Calculated properties

r2SCAN gives the Σ43 (335)[1-10] symmetric tilt grain boundary in bcc Mo a min. Mo-Mo interatomic distance, d_min of 2.44 angstrom.